DFT results

TASK gives In on Hf's site near the interface of amorphous HfO2 on amorphous In3GaZn2O8 (0.7 Å into the amorphous HfO2 from interface 2, at a site bonded to 8 O) (remark: one site in one model; one charge is only metastable; the glass itself may hold the carrier; includes a wider rearrangement of the stack; involves a charge at which the stack's own anions bond to each other; the same calculation in HSE06 missed its lab check) a Fermi level above the amorphous In3GaZn2O8 VBM at which charge states +1 and -1 have equal formation energy of -0.01 eV.
HSE predicts that a vacant O site with 2 N occupying 2 adjacent O sites, near the amorphous Al2O3/amorphous In3GaZn2O8 interface (0.4 Å into the a-In3GaZn2O8 from interface 1) (remark: one site in one model; a metastable level; the glass itself may hold the carrier; involves a charge at which two N have bonded as N2 or its anion; includes a wider rearrangement of the stack; an unsure charge correction; this method missed its lab check) has a Fermi level above the amorphous In3GaZn2O8 VBM at which charge states +5 and +4 have equal formation energy of 1.98 eV.